DFT results

bare CoSi2(111), ending in a Si-Co-Si trilayer, surface Si atom (bonded to 4 Co and 3 Si; 1.4 Å below the surface's top heavy atom; one of 9 alike) | PBEsol ΔSCF on r2SCAN+rVV10 geometries (remark: its lab check passed, but had no case like this) | Si 2p3/2 BE (vs. E_F, one-point calibration to experiment): 99.41 eV | ΔE_B(Si 2p3/2) relative to the substrate line: -0.16 eV
α-cristobalite SiO2(101) surface with 4.9 single silanol groups per nm², Si atom (in a molecule with no bond to the surface; bonded to O and 3 C) of intact adsorbed SiMe3(OMe), coverage 0.61 per nm² | r2SCAN ΔSCF on r2SCAN+rVV10 geometries (remark: its lab check passed, but had no case like this) | E_B(Si 2p3/2) (adsorbate-free surface E_vac = 0, calibrated to one experimental line): 106.49 eV | ΔE_B(Si 2p3/2) relative to the substrate line: -2.15 eV | ΔBE_initial(Si 2p3/2) vs. substrate peak: -1.87 eV | Si 2p3/2 XPS shift due to final-state effects, measured from the substrate's own peak: -0.28 eV
Si(100)-(2×1) slab with one OH at the same end of every dimer in a row and one H at the opposite end, surface Si atom (bonded to H and 2 Si, and to C of the adsorbate; 1.4 Å below the adsorbate-free surface's top heavy atom) beside reacted 3-hexyne (inserted into a surface Si-Si bond), coverage 0.85 per nm² | HSE06 ΔSCF on r2SCAN+rVV10 geometries (remark: other products may be lower) | E_B(Si 2p3/2) (adsorbate-free surface E_vac = 0, calibrated to one experimental line): 104.04 eV | ΔE_B(Si 2p3/2) relative to the substrate line: 0.35 eV
β-Si3N4(0001) surface with 6.0 NH2 and 6.0 NH groups per nm², Si atom (in Cl2Si; bonded to 2 Cl, and to N and Si of the surface) of reacted SiCl2 (turned into Cl2H2NSi (with NH2 from the slab, on Si)), coverage 0.67 per nm² | r2SCAN ΔSCF on r2SCAN+rVV10 geometries (remark: its lab check passed, but had no case like this; other products may be lower) | E_B(Si 2p3/2) (adsorbate-free surface E_vac = 0, calibrated to one experimental line): 105.83 eV | ΔE_B(Si 2p3/2) relative to the substrate line: 1.16 eV | ΔBE_initial(Si 2p3/2) vs. substrate peak: 1.23 eV | Si 2p3/2 XPS shift due to final-state effects, measured from the substrate's own peak: -0.07 eV
bare Mo(110), Si atom (in SiH2; bonded to 2 H, and to 4 Mo of the surface) of the adsorbed product of the step SiH3* → SiH2* + H* (earlier: SiH4 dissociates at its bond to H), coverage 0.89 per nm² | r2SCAN ΔSCF on r2SCAN+rVV10 geometries (remark: its lab check passed, but had no case like this; the product may have lower forms) | Si 2p3/2 BE (vs. E_F, one-point calibration to experiment): 99.11 eV
gaseous silanol (SiH3(OH)), Si atom (bonded to 3 H and O), isolated molecule | PBEsol ΔSCF on r2SCAN+rVV10 geometries | vacuum-referenced Si 2p3/2 core-level binding energy calibrated against one experimental peak: 107.60 eV | Si 2p3/2 BE shift from Si with 4 bonded H neighbors in SiH4 vapor: 0.50 eV
OH-terminated amorphous HfO2 (6.7 OH nm⁻²), Si atom (bonded to 4 F, and to 2 O of the surface) of intact adsorbed SiF4, coverage 0.84 per nm² | PBEsol ΔSCF on r2SCAN+rVV10 geometries (remark: its lab check passed, but had no case like this; one small patch, and a learned potential made the glass) | E_B(Si 2p3/2) (adsorbate-free surface E_vac = 0, calibrated to one experimental line): 107.65 eV
uncovered (111) face of iridium, Si atom (bonded to 4 Cl, and to Ir of the surface) of intact adsorbed SiCl4, coverage 0.98 per nm² | r2SCAN ΔSCF on r2SCAN+rVV10 geometries (remark: its lab check passed, but had no case like this; at best metastable, as a reacted form is lower) | Si 2p3/2 BE (vs. E_F, one-point calibration to experiment): 101.48 eV
clean RuAl(110), Si atom (in C3H9OSi; bonded to O and 3 C) of reacted SiMe3(OMe) (split into C3H9OSi (on Al and Ru) and CH3 (on Al and Ru)), coverage 1.00 per nm² | r2SCAN ΔSCF on r2SCAN+rVV10 geometries (remark: its lab check passed, but had no case like this; other products may be lower) | Si 2p3/2 BE (vs. E_F, one-point calibration to experiment): 101.06 eV
gaseous (dimethylamino)silane (SiH3(NMe2)), Si atom (bonded to 3 H and N), isolated molecule | RPBE ΔSCF on r2SCAN+rVV10 geometries | vacuum-referenced Si 2p3/2 core-level binding energy calibrated against one experimental peak: 106.66 eV | Si 2p3/2 BE shift from Si with 4 bonded H neighbors in SiH4 vapor: -0.44 eV
pristine C54 TiSi2(001), surface Si atom (bonded to 2 Si and 3 Ti, and to N of the adsorbate; level with the adsorbate-free surface's top heavy atom; one of 2 alike) beside intact adsorbed N2O, coverage 0.64 per nm² | r2SCAN ΔSCF on r2SCAN+rVV10 geometries (remark: its lab check passed, but had no case like this; the thin slab distorts; the surface is metastable, as it has a lower form; at best metastable, as a reacted form is lower) | Si 2p3/2 BE (vs. E_F, one-point calibration to experiment): 99.50 eV | ΔE_B(Si 2p3/2) relative to the substrate line: 0.52 eV | ΔBE_initial(Si 2p3/2) vs. substrate peak: 0.47 eV | Si 2p3/2 XPS shift due to final-state effects, measured from the substrate's own peak: 0.05 eV
clean NiAl(110), Si atom (bonded to H and N, and to 2 Ni of the surface) of intact adsorbed SiH3(NiPr2), coverage 1.08 per nm² | r2SCAN ΔSCF on r2SCAN+rVV10 geometries (remark: its lab check passed, but had no case like this; partly dissociated, with a bond stretched by over 18%) | Si 2p3/2 BE (vs. E_F, one-point calibration to experiment): 100.44 eV
clean (010) face of orthorhombic NiSi (Pnma, shortest axis b), surface Si atom (bonded to 4 Ni and Si, and to F of the adsorbate; 0.1 Å above the adsorbate-free surface's top heavy atom; one of 3 alike) beside reacted ClF3 (split into Cl (on Si) and 3 × F (on Si)), coverage 0.89 per nm² | PBEsol ΔSCF on r2SCAN+rVV10 geometries (remark: its lab check passed, but had no case like this; the thin slab distorts; the surface is metastable, as it has a lower form; other products may be lower) | Si 2p3/2 BE (vs. E_F, one-point calibration to experiment): 100.09 eV | ΔE_B(Si 2p3/2) relative to the substrate line: 0.32 eV
Ru(0001) surface with a monolayer of hydrogen adsorbed at fcc hollow sites, Si atom (in C6H19N2Si, which has no bond to the surface; bonded to 2 N and 2 C) of reacted SiMe2(NMe2)2 (turned into C6H19N2Si (with H from the slab, with no bond to the surface)), coverage 0.99 per nm² | PBEsol ΔSCF on r2SCAN+rVV10 geometries (remark: its lab check passed, but had no case like this; other products may be lower; the hole is probably overscreened in this small cell; a charge-transfer final state, so the main line may lie higher) | Si 2p3/2 BE (vs. E_F, one-point calibration to experiment): 102.82 eV
OH-terminated amorphous InGaZnO4 (6.9 OH nm⁻²), Si atom (in Cl5Si2; bonded to 3 Cl and Si) of reacted Si2Cl6 (split into Cl5Si2 (on O) and Cl (on Ga)), coverage 0.86 per nm² | PBEsol ΔSCF on r2SCAN+rVV10 geometries (remark: its lab check passed, but had no case like this; one small patch, and a learned potential made the glass; the surface is metastable, as it has a lower form; other products may be lower) | E_B(Si 2p3/2) (adsorbate-free surface E_vac = 0, calibrated to one experimental line): 107.65 eV
4H-SiC(0001) surface functionalized with one OH at each top-layer Si site, surface Si atom (bonded to 3 C, and to O of the adsorbate; 1.7 Å below the adsorbate-free surface's top heavy atom) beside reacted atomic O (turned into HO2 (with OH from the slab, on Si)), coverage 1.02 per nm² | PBEsol ΔSCF on r2SCAN+rVV10 geometries (remark: an idealized termination; other products may be lower) | E_B(Si 2p3/2) (adsorbate-free surface E_vac = 0, calibrated to one experimental line): 105.65 eV | ΔE_B(Si 2p3/2) relative to the substrate line: 0.36 eV
Si0.5Ge0.5(100) with Si–OH and Ge–H on every dimer, alternating sides along the dimer row, surface Si atom (bonded to O, Si and 2 Ge; 1.6 Å below the surface's top heavy atom; one of 2 alike) | PBEsol ΔSCF on r2SCAN+rVV10 geometries (remark: one random arrangement of the alloy) | vacuum-referenced Si 2p3/2 core-level binding energy calibrated against one experimental peak: 104.56 eV | ΔE_B(Si 2p3/2) relative to the substrate line: 0.79 eV
amorphous Al2O3 with 7.2 OH per nm², Si atom (in Cl2HSi; bonded to H and 2 Cl, and to O of the surface) of reacted SiHCl3 (split into Cl2H2OSi (with OH from the slab, with no bond to the surface) and Cl (on Al)), coverage 0.90 per nm² | PBEsol ΔSCF on r2SCAN+rVV10 geometries (remark: its lab check passed, but had no case like this; one small patch, and a learned potential made the glass; the surface is metastable, as it has a lower form; other products may be lower) | E_B(Si 2p3/2) (adsorbate-free surface E_vac = 0, calibrated to one experimental line): 107.78 eV